DFT results

[transition-state theory on rev-vdW-DF2//r²SCAN+rVV10] amorphous SiO2 with 4.1 OH per 100 Å² of surface, reaction O-H* + TiI4 → O-TiI3* + HI at a full inhibitor layer of (dimethylamino)trimethylsilane (bound by SiMe3(NMe2) + H* → SiC3H9* + C2H7N; 2.8 per nm²), supercell area 1.45 nm², p_gas = 10 Pa (remark: not checked against measurements; one patch of a glass that a learned potential made; the slab has a lower form; with estimated vibrations): log10 of net reaction events per site per second at 250 °C, disregarding competing reactions = -22.8, log10 of net reaction events per site per second at 400 °C, disregarding competing reactions = -18.2, log10 of net reaction events per site per second at 550 °C, disregarding competing reactions = -15.2
[transition-state theory on r²SCAN+rVV10] bare TiN(100) surface, reaction Ru(tmm)(CO)3 → Ru(tmm)(CO)2* + CO* (Ru(tmm)(CO)3 = tricarbonyl(trimethylenemethane)ruthenium) at a full inhibitor layer of pinacolborane (bound by HBpin → HBpin*; 2.2 per nm²), supercell area 1.78 nm², p_gas = 10 Pa (remark: not checked against measurements; from a constrained structure, not a true saddle; the product can fall back, so it assumes a further step that takes 1 s; with estimated vibrations): log10 of net reaction events per site per second at 150 °C, disregarding competing reactions = -20.4, log10 of net reaction events per site per second at 250 °C, disregarding competing reactions = -19.1, log10 of net reaction events per site per second at 350 °C, disregarding competing reactions = -18.2
[transition-state theory on optB88-vdW//r²SCAN+rVV10] Si0.5Ge0.5(100) with OH on each dimer's Si and H on its Ge, on alternate sides of the row, reaction O-H* + MoCl5 → O-MoCl4* + HCl, supercell area 1.22 nm², p_gas = 10 Pa (remark: r2SCAN+rVV10 missed its lab check on sticking probabilities; one random arrangement of the alloy): log10 of net reaction events per site per second at 150 °C, disregarding competing reactions = 4.2, log10 of net reaction events per site per second at 250 °C, disregarding competing reactions = 4.1, log10 of net reaction events per site per second at 350 °C, disregarding competing reactions = 4.1, log10 of net reaction events per site per second at 450 °C, disregarding competing reactions = 4.1
[transition-state theory on optB88-vdW//r²SCAN+rVV10] pristine W(110), reaction Zr(NMe2)4 → C8H23N4Zr* + H* (by C-H scission; Zr(NMe2)4 = tetrakis(dimethylamido)zirconium) at a full inhibitor layer of butanethiol (bound by BuSH → C4H9S* + ½ H2; 6.1 per nm²), supercell area 1.48 nm², p_gas = 10 Pa (remark: not checked against measurements; from a constrained structure, not a true saddle; the final products' energy is unknown; with estimated vibrations): log10 of net reaction events per site per second at 150 °C, disregarding competing reactions = -84.9, log10 of net reaction events per site per second at 250 °C, disregarding competing reactions = -70.1, log10 of net reaction events per site per second at 350 °C, disregarding competing reactions = -59.9
[transition-state theory on rev-vdW-DF2//r²SCAN+rVV10] pristine Ru(0001), reaction Al(iBu)3 → C12H26Al* + H* (by C-H scission; Al(iBu)3 = triisobutylaluminium) at a full inhibitor layer of butanethiol (bound by BuSH → C4H9S* + ½ H2; 5.7 per nm²), less one molecule per cell,, supercell area 1.57 nm², p_gas = 10 Pa (remark: not checked against measurements; an unconfirmed saddle; assumes that the H is carried off; with estimated vibrations): log10 of net reaction events per site per second at 150 °C, disregarding competing reactions = -4.0, log10 of net reaction events per site per second at 250 °C, disregarding competing reactions = -3.7, log10 of net reaction events per site per second at 350 °C, disregarding competing reactions = -3.5
[transition-state theory on r²SCAN+rVV10] amorphous Al2O3 with 7.2 OH per 100 Å² of surface, reaction [C6H6N]* + InMe3 → Me* + [C6H6N]InMe2 (InMe3 = trimethylindium) at a full inhibitor layer of aniline (bound by aniline + OH* → C6H6N* + H2O; 4.5 per nm²), supercell area 1.11 nm², p_gas = 10 Pa (remark: not checked against measurements; one patch of a glass that a learned potential made; the slab has a lower form; with estimated vibrations): log10 of net reaction events per site per second at 150 °C, disregarding competing reactions = -22.1, log10 of net reaction events per site per second at 250 °C, disregarding competing reactions = -18.5, log10 of net reaction events per site per second at 350 °C, disregarding competing reactions = -16.0
[transition-state theory on optB88-vdW//r²SCAN+rVV10] wurtzite CoO(0001) with 5.7 bridging OH per nm² (a model of native cobalt oxide), reaction C4H9S* + H2 → BuSH + H* at a full inhibitor layer of butanethiol (bound by BuSH + OH* → C4H9S* + H2O; 5.7 per nm²), supercell area 1.40 nm², p_gas = 10 Pa (remark: r2SCAN+rVV10 missed its lab check on layers' densities and losses; a higher saddle may lie on the way; an unconfirmed saddle; the reference surface relaxed to a lower form; the surface rearranged as it relaxed; this method nearly closes the oxide's gap): log10 of net reaction events per site per second at 150 °C, disregarding competing reactions = -12.9, log10 of net reaction events per site per second at 250 °C, disregarding competing reactions = -8.9, log10 of net reaction events per site per second at 350 °C, disregarding competing reactions = -6.7, log10 of net reaction events per site per second at 450 °C, disregarding competing reactions = -5.3
[transition-state theory on r²SCAN+rVV10] hydroxylated monoclinic HfO2(-111), with 2.3 terminal OH and 2.3 bridging OH per nm², reaction O-H* + Hf(NMe2)4 → O-Hf(NMe2)3* + HNMe2 (Hf(NMe2)4 = tetrakis(dimethylamido)hafnium) at a full inhibitor layer of (dimethylamino)trimethylsilane (bound by SiMe3(NMe2) + H* → SiC3H9* + C2H7N; 3.1 per nm²), 1.31 nm² cell, gas at 10 Pa (remark: not checked against measurements; from a constrained structure, not a true saddle; the final products' energy is unknown; with estimated vibrations): log10 of net reaction events per site per second at 150 °C, disregarding competing reactions = -53.9, log10 of net reaction events per site per second at 250 °C, disregarding competing reactions = -45.3, log10 of net reaction events per site per second at 350 °C, disregarding competing reactions = -39.4
[transition-state theory on rev-vdW-DF2//r²SCAN+rVV10] amorphous Si3N4 with surface densities of 4.3 NH2 and 4.3 NH per nm², reaction [C4H10O3Si]H* + MoCl5 → [C4H10O3Si]MoCl4* + HCl at a full inhibitor layer of butyltrihydroxysilane (bound by Si(nBu)(OH)3 + NH2* → SiC4H11O3* + NH3; 3.4 per nm²), supercell area 1.16 nm², p_gas = 10 Pa (remark: not checked against measurements; from a constrained structure, not a true saddle; its edge-sharing tetrahedra may be unusually reactive; its electronic state is in doubt; one patch of a glass that a learned potential made; the slab has a lower form; with estimated vibrations): log10 of net reaction events per site per second at 250 °C, disregarding competing reactions = -6.5, log10 of net reaction events per site per second at 400 °C, disregarding competing reactions = -5.5, log10 of net reaction events per site per second at 550 °C, disregarding competing reactions = -4.9
[transition-state theory on HSE06-D3(BJ)//r²SCAN+rVV10] amorphous MoO3 with 4.1 OH/nm² (model of the native oxide on Mo), reaction MoCl5 → MoCl4* + Cl* at a full inhibitor layer of (dimethylamino)trimethylsilane (bound by SiMe3(NMe2) + H* → SiC3H9* + C2H7N; 2.7 per nm²), less one molecule per cell,, supercell area 1.46 nm², p_gas = 10 Pa (remark: not checked against measurements; a structure isn't fully relaxed; a surface atom is drawn up, over an unknown barrier; from a constrained structure, not a true saddle; one patch of a glass that a learned potential made; the product can fall back, so it assumes a further step that takes 1 s; with estimated vibrations): log10 of net reaction events per site per second at 250 °C, disregarding competing reactions = -8.2, log10 of net reaction events per site per second at 400 °C, disregarding competing reactions = -9.4, log10 of net reaction events per site per second at 550 °C, disregarding competing reactions = -10.1
[transition-state theory on optB88-vdW//r²SCAN+rVV10] hydroxylated m-ZrO2(-111) with 4.5 bridging OH/nm², reaction [C2H5O]* + MoCl5 → Cl* + [C2H5O]MoCl4 at a full inhibitor layer of ethanol (bound by EtOH + OH* → C2H5O* + H2O; 4.5 per nm²), less one molecule per cell,, supercell area 1.33 nm², p_gas = 10 Pa (remark: not checked against measurements; in the adsorbed product the ligand only bridges to the surface; no saddle was found; the products lie above the transition state; with estimated vibrations): log10 of net reaction events per site per second at 250 °C, disregarding competing reactions = 4.1, log10 of net reaction events per site per second at 400 °C, disregarding competing reactions = 4.1, log10 of net reaction events per site per second at 550 °C, disregarding competing reactions = 4.0
[transition-state theory on r²SCAN+rVV10] pristine Ir(111), reaction MoCl5 → MoCl4* + Cl* at a full inhibitor layer of (dimethylamino)trimethylsilane (bound by SiMe3(NMe2) → SiC5H14N* + ½ H2; 1.9 per nm²), less one molecule per cell,, supercell area 1.59 nm², p_gas = 10 Pa (remark: not checked against measurements; the product can fall back, so it assumes a further step that takes 1 s; with estimated vibrations): log10 of net reaction events per site per second at 250 °C, disregarding competing reactions = 1.8, log10 of net reaction events per site per second at 400 °C, disregarding competing reactions = 1.6, log10 of net reaction events per site per second at 550 °C, disregarding competing reactions = 1.5